DFT results

FeN, (110) film, about 9 Å thick, with Mn for the outermost Fe by PBE → average nearest-neighbour interatomic distance 1.785 Å, thickness between the outermost atoms 7.653 Å, distance from a substituted site to the nearest host atom in the film 1.744 Å